First-principles data

Within DFT (PBEsol), La$_2$LiAuIn$_4$ in Amm2 is found to have a formation energy per atom of -0.52 eV atom⁻¹.
Within PET-OMAD-S (machine-learned potential), Ga$_5$Al$_2$P$_4$Sb$_3$ in R3m is found to have a formation energy per atom of -0.21 eV atom⁻¹.
Within hybrid DFT (HSE06), AgCuHgGeTe$_4$ in Ama2 (remark: doubtful: it includes the strain energy of another functional's geometry) is found to have a formation energy per atom of -0.13 eV atom⁻¹.
SbSe2 in C2/m was studied in HSE06+D3(BJ) (remark: doubtful: it includes the strain energy of another functional's geometry), where its formation energy per atom equals -0.22 eV atom⁻¹.
Within MS1, Sc2AsBi in P4/mmm is found to have a formation energy per atom of -1.01 eV atom⁻¹.
Within DFT-LDA, MgZn4S4Te in Imm2 (remark: doubtful: it includes the strain energy of another functional's geometry) is found to have a formation energy per atom of -0.82 eV atom⁻¹.
Within r2SCAN+rVV10, MoSn$_2$S$_2$Se$_4$ in P3m1 is found to have a formation energy per atom of -0.44 eV atom⁻¹.
Ir$_6$Cu$_3$AlIn$_2$ in C2/m was studied in PET-OMat-S (machine-learned potential), where its formation energy per atom equals 0.00 eV atom⁻¹.
Li$_2$YAsO$_4$ in P2/m was studied in SCAN+rVV10 (remark: doubtful: it includes the strain energy of another functional's geometry), where its formation energy per atom equals -2.30 eV atom⁻¹.
Within RPA@PBEsol, IrNi$_7$ in Fm-3m (remark: doubtful: it includes the strain energy of another functional's geometry) is found to have a formation energy per atom of 0.04 eV atom⁻¹.
ZnCoTe$_2$ in P-4m2 was studied in rVV10, where its formation energy per atom equals -0.01 eV atom⁻¹.
Within MACE-MPA-0 (machine-learned potential), Mo$_2$RhNi in P4/mmm is found to have a formation energy per atom of -0.06 eV atom⁻¹.
Within TM, In4AlAsSb4 in R3m is found to have a formation energy per atom of -0.05 eV atom⁻¹.
Within DFT (r2SCAN), RuCoNi2Al4 in Amm2 (remark: doubtful: it includes the strain energy of another functional's geometry) is found to have a formation energy per atom of -0.70 eV atom⁻¹.
PbIrF$_6$ in R-3 was studied in DFT (r2SCAN), where its formation energy per atom equals -2.00 eV atom⁻¹.
Within MS-B86bl, RbNaBa$_2$P$_2$ in P-4m2 is found to have a formation energy per atom of -0.71 eV atom⁻¹.